Calculated properties

formula & space group & case & theory & remark & result \\
\hline
unmodified TiN (100) surface & - & ordered monolayer of the alcohol C12H26O (R-OH → RO* + ½ H2, R = dodecyl), coverage 4.48 molecules nm⁻², 2 per surface cell & optB88-vdW on rev-vdW-DF2 geometries & this kind of calculation missed its lab check; such changes were mostly too negative; noisy by about 0.05 eV & work function shift ΔΦ on coating 0.14 eV \\
amorphous 5:1:3 indium-gallium-zinc oxide & - & In atom (with a share of the trapped electrons; neighbours O at 2.16, 2.33, 2.41 and 2.51 Å; nearest metal In at 2.86 Å; 2.0 Å from the defect) at an O vacancy holding one H (charge -1; as H on metal; the missing O was bonded to 3 In and 1 Zn; nearest metals In at 2.0 Å, In at 2.0 Å, Zn at 2.3 Å, In at 2.5 Å and In at 3.7 Å) & r2SCAN ΔSCF & not checked against measurements; a learned potential made the glass; it may ionize in a larger cell; metals trap two of the electrons, and in HSE06 such forms are almost never as stable as charge +1; without the cell's charged background, about 0.2 eV higher per unit of positive charge & In 3d chemical shift in binding energy, referenced to the average of all In sites in the defect-free film -0.37 eV \\
one Pd solute atom at a substitutional site 1.9 Å under the FM Co(0001) surface & - & - & BEEF-vdW on rescaled rev-vdW-DF2 geometries & the same calculation in rev-vdW-DF2 missed its lab check on pure metals & Pd-for-Co substitutional energy E$_{subst}$ (reference states: pure solid Pd, pure ferromagnetic solid Co) 0.55 eV; energy of segregation from the corresponding site 4.0 Å deep to this site (negative if favorable) 0.13 eV \\
wurtzite AlN & P6$_{3}$mc, No. 186 & beryllium atom occupying an aluminum lattice site paired with a magnesium atom occupying an aluminum lattice site, charge 0, spin 1, about C1 symmetry, nucleus: Al with 4 N at 1.87 to 1.90 Å, 1.89 Å from the atom with the most spin & PBEsol on HSE06 geometries & - & ²⁷Al C$_{Q}$ 4.87 MHz; Voronoi spin population of the atom 0.001 electrons \\
polar orthorhombic HfO$_{2}$ & Pca2$_{1}$, No. 29 & strontium atom occupying a hafnium lattice site paired with a tantalum atom occupying a hafnium lattice site, charge -2, spin 1/2, about C1 symmetry, nucleus: Hf with 7 O at 1.95 to 2.28 Å, 3.96 Å from the atom with the most spin & HSE06 & hardly checked against measurements for such a metal; the electron may be partly the host's own; the isotropic part lacks core polarization & hafnium-177 hyperfine interaction tensor eigenvalue closest to zero 5.97 MHz; intermediate-magnitude principal value of the ¹⁷⁷Hf hyperfine tensor 6.09 MHz; ¹⁷⁷Hf A-tensor eigenvalue of largest magnitude 7.52 MHz \\
amorphous ternary oxide containing gallium and zinc in a mole ratio of 1 to 2 & - & Ga atom (neighbours O at 1.82, 1.82 and 1.91 Å; H at 1.58 Å; nearest metal Zn at 2.59 Å; 1.58 Å from the defect) at an O vacancy holding one H (charge -1; as H on metal; the missing O was bonded to 1 Ga and 3 Zn; nearest metals Zn at 1.7 Å, Ga at 1.9 Å, Zn at 1.9 Å, Zn at 2.0 Å and Zn at 3.5 Å) & HSE06 on r2SCAN geometries & such values missed their lab check; a learned potential made the glass; it may ionize in a larger cell; metals trap two of the electrons, and in HSE06 such forms are almost never as stable as charge +1 & C_Q(⁷¹Ga) 22.7 MHz; electric field gradient asymmetry parameter 0.70 \\
alpha-Al2O3 & R-3c & Cl on O's site next to Ge on Al's site, in its lowest form at each charge & r²SCAN & not checked against measurements & relaxation volume for q = -2, E$_{F}$ at the VBM 30.8 Å³; defect relaxation volume in charge state -2 at E$_{F}$ = E$_{CBM}$ 14.9 Å³; strain derivative of the defect formation energy, dE_f/dε, for biaxial tension in the (001) plane, q = -2, E$_{F}$ at the VBM -999 meV/%; strain derivative of the defect formation energy for uniaxial stress along [100] (tensile strain positive), charge state -2, E$_{F}$ at the VBM, minimum over defect orientations -388 meV/%; strain coefficient of the formation energy (tension positive) for uniaxial loading along [100] with free lateral relaxation, most positive over orientations, charge -2, Fermi level at E$_{V}$ -304 meV/% \\
alpha-Ga2O3 & R-3c & P on O's site, charge +5, P relaxed off the site, like an interstitial beside a vacancy, no free-carrier scattering, 1e20 defects/cm³, averaged over directions & HSE06 (partly with r2SCAN force constants) + T-matrix and Boltzmann transport & the same calculation in r2SCAN missed its lab check on dopants that give free carriers; the defect's scattering is probably a little low & drop in κ$_{lat}$ at T = 300 K 37 %; additional thermal resistivity at 300 K 40 m K/kW \\
scandium-doped HfO$_{2}$ in the polar Pca2_1 phase, Sc on 12.5% of cation sites with compensating V_O on 3.12% of O sites & - & (001) thin film, in-plane biaxial strain -2%, one Hf$_{28}$Sc$_{4}$O$_{62}$ quasirandom supercell, homogeneous ferroelectric switching with the path passing through the tetragonal polymorph & r2SCAN+rVV10 & the tetragonal structure is distorted & transition-state cell volume normalized per cation site 32.14 Å³; calculated E$_{gap}$ (at the transition state) 4.66 eV \\
initially bare cubic TaN(100), then modified (N replaced by O: 5.2 per nm²) & - & recoil ejection of O from the surface, 0.77 nm² slab at 0 K, outermost O launched along the outward normal, 2 bonds to substrate Ta & r2SCAN molecular dynamics & not checked against measurements; r2SCAN probably overstates the slab's magnetism; from the kinematics of one elastic head-on hit from behind, so not a sputtering threshold & minimum He ion energy needed to transfer the threshold recoil energy 13.9 eV; minimum Ne ion energy needed to transfer the threshold recoil energy 8.99 eV; minimum Ar ion energy needed to transfer the threshold recoil energy 10.9 eV; minimum Kr ion energy needed to transfer the threshold recoil energy 16.5 eV; minimum Xe ion energy needed to transfer the threshold recoil energy 22.9 eV; min. e-beam energy for threshold recoil 61.1 keV \\
the gas-phase ligand exchange In(C2H5)Cl2 + Zn(C2H5)2 → In(C2H5)2Cl + Zn(C2H5)Cl & - & - & PW6B95-D3(BJ)//ωB97X-D3(BJ) & not checked against measurements & ΔH of reaction at 298 K -35.5 kJ/mol \\
bare (010) surface of NiSi (space group Pnma, b < a and b < c) & - & C atom (bonded to H, O and 2 C; one of 4 alike) of intact adsorbed Ti(OiPr)4, 0.44 nm⁻² coverage & PBEsol ΔSCF on r2SCAN+rVV10 geometries & not checked against measurements; the thin slab distorts; the surface is metastable, as it has a lower form; partly dissociated, with a bond stretched by over 18% & core-level C 1s binding-energy shift (relative to C bonded to H, O and 2 C in gaseous Ti(OiPr)4, after adding the adsorbate-free surface's work function) -0.40 eV \\
gaseous MnO(OH)2 & - & name: dihydroxooxomanganese & G0W0@ωB97X-D3(BJ)//ωB97X-D3(BJ) & not checked against measurements & binding energy of occupied level 7, counted from the highest, with levels of like energy grouped 12.7 eV; binding energy of occupied level 8, counted from the highest, with levels of like energy grouped 12.8 eV; binding energy of occupied level 9, counted from the highest, with levels of like energy grouped 13.0 eV; binding energy of occupied level 10, counted from the highest, with levels of like energy grouped 13.2 eV; binding energy of occupied level 11, counted from the highest, with levels of like energy grouped 13.5 eV; binding energy of occupied level 12, counted from the highest, with levels of like energy grouped 13.8 eV \\
HfO$_{2}$/SiO$_{2}$ gate stack on Si(110) & - & Si atom (bonded to 3 O at 1.71 Å and 1 Hf at 3.13 Å; 1.3 Å from the defect's centre; 1.6 Å into the amorphous SiO2 from the Si/SiO2 interface at the channel's upper face) at an O vacancy (charge 0; 2.2 Å into the amorphous SiO2 from the SiO2/HfO2 interface nearest the channel's upper face) in a stack & PBEsol ΔSCF on HSE06 geometries & atoms' shifts narrowly missed their lab check; one small model of the interface; the frozen core made Si's shifts 12% too large in test molecules; includes this model's interface dipole & ΔBE(Si 2p) vs. the interior mean of defect-free Si 1.40 eV; initial-state (IS) core-level shift ΔE$_{IS}$ of Si 2p, with the mean binding energy inside the defect-free silicon taken as zero 0.34 eV; final-state relaxation part of the Si 2p chemical shift vs. the average line inside defect-free silicon 1.06 eV \\
rhombohedral LaAlO$_{3}$ & - & iron atom occupying an aluminum lattice site, lowest-energy configuration for each charge state & HSE06 & rough, as the host's stress is far from linear; the supercell may bias an open shell's anisotropy; not checked against measurements & biaxial strain coefficient of the formation energy, (001) plane, tensile strain positive, charge state q = 0 -144 meV/%; slope of defect formation energy vs. axial tensile strain, uniaxial stress in the [100] direction, q = 0 -32 meV/% \\
gas-phase protolysis Pt(CH3)CpI2 + HI → PtCpI3 + CH4 & - & - & r2SCAN-D4//ωB97X-D3(BJ) & the same calculation in ωB97M-V missed its lab check on activation energies & singlet TS enthalpy relative to isolated reactants (T = 298 K) 124.3 kJ/mol \\